{"compound": "Ba1 Ge1 Sn1 Sr1", "space_group": "Amm2, #38", "method": "r2SCAN", "5p orbital population per Ba atom (occupied states)": 6.0, "occupied Ba 5p band center relative to the Fermi level [eV]": -14.10, "5s orbital population per Sn atom (occupied states)": 1.6, "occupied Sn 5s band center relative to the Fermi level [eV]": -7.29, "5p orbital population per Sn atom (occupied states)": 3.5, "occupied Sn 5p band center relative to the Fermi level [eV]": -2.08}
{"compound": "Ca1 F6 Ni1 Tl2", "space_group": "Fm-3m, #225", "method": "r²SCAN+U", "calculated direct band gap [eV]": 4.49, "calculated E_g (with SOC) [eV]": 4.27}
{"compound": "CsRbPbF6", "space_group": "P312", "method": "r2SCAN", "electron density-of-states effective mass [mₑ]": 1.4, "effective density of states in the conduction band at 300 K [cm^-3]": 4.1e+19, "energy separation between the two lowest conduction bands [eV]": 3.81, "effective mass of holes [mₑ]": 19, "hole density-of-states effective mass [mₑ]": 19, "valence-band effective DOS at 300 K [cm^-3]": 2.1e+21}
{"compound": "NiRuF6", "space_group": "R-3", "method": "r²SCAN+U", "effective mass of electrons in the (001) plane [mₑ]": 14, "electron effective mass along the c axis [mₑ]": 38}
{"compound": "S1 Ta6", "space_group": "P-1, #2", "method": "r2SCAN", "total DOS at the Fermi energy calculated with SOC [per eV per atom]": 0.52, "atomisation energy per atom including spin-orbit effects [eV atom⁻¹]": 7.19}
{"compound": "YSc2Ir", "space_group": "Cmcm", "method": "r2SCAN", "resistivity–mean free path product along the worst axis [×10⁻¹⁶ Ω m²]": 28.2, "degree of transport spin polarisation [%]": 7}
{"compound": "C1 N1 Pt2 V4", "space_group": "P-3m1, #164", "method": "r2SCAN", "V 3d partial density of states at the Fermi level per eV per V atom": 0.86, "Pt 5d partial density of states at the Fermi level per eV per Pt atom": 0.53, "C 2p partial density of states at the Fermi level per eV per C atom": 0.045, "N 2p partial density of states at the Fermi level per eV per N atom": 0.075}
{"compound": "Cu1 In1 La1", "space_group": "P-62m, #189", "method": "r2SCAN", "modulus of rigidity [GPa]": 30.9, "Young's modulus [GPa]": 80.3, "lateral contraction ratio ν": 0.30, "crystallographic density D_x [g/cm^3]": 7.47, "bulk modulus of elasticity [GPa]": 65.6, "A_U": 0.55}
{"compound": "Ga2 O6 Te1 Zn1", "space_group": "C2/c, #15", "method": "r2SCAN", "3d orbital population per Zn atom (occupied states)": 9.9, "barycentre of the filled part of the Zn 3d band referenced to the valence band edge E_v [eV]": -4.84, "4s orbital population per Ga atom (occupied states)": 0.5, "barycentre of the filled part of the Ga 4s band referenced to the valence band edge E_v [eV]": -6.09, "4p orbital population per Ga atom (occupied states)": 0.8, "barycentre of the filled part of the Ga 4p band referenced to the valence band edge E_v [eV]": -3.97}
{"compound": "Pd3PtIn2Te6", "space_group": "P-3m1", "method": "r²SCAN+rVV10", "principal component of the electric field gradient at the palladium site [×10²¹ V/m²]": 5.62, "asymmetry parameter of the electric field gradient at Pd": 0.26, "size of the Pd NMR quadrupolar coupling C_Q [MHz]": 89.7, "highest zero-field quadrupole resonance frequency of the Pd nuclei [MHz]": 26.6, "principal component of the electric field gradient at the indium site [×10²¹ V/m²]": -2.56, "asymmetry parameter of the electric field gradient at In": 0.00}
{"compound": "Co24 Pt5", "space_group": "I-43m, #217", "method": "r2SCAN", "elastic stiffness constant C11 [GPa]": 360, "elastic stiffness constant C12 [GPa]": 154, "elastic stiffness constant C44 [GPa]": 50.9}
{"compound": "Br6 Er1 In2 Tl1", "space_group": "R3, #146", "method": "HSE06", "remark": "4f levels left out", "calculated direct band gap [eV]": 3.65}